MgCN2 (R-3m), W substituting for Mg, 1 in 13
functional: PBEsol
total spin moment per cell: 2 μB
maximum local spin moment: 1.103 μB

AlCd2AgS4 (I-42m, #121)
functional: r2SCAN+D3(BJ)-ATM
theoretical widest gap in the density of states around E_F: 1.839 eV
theoretical energy gap between occupied and unoccupied states: 1.839 eV

1T-hafnium(IV) sulfide, manganese-on-hafnium substitution (MnHf), 1 out of 9
functional: r2SCAN+rVV10
substitution energy E_sub: 3.56 eV

Bi4Sb2SeTe8 (Cm), sheet, 2 layers
functional: LDA
remark: doubtful
E_vac − E_CBM: 4.66 eV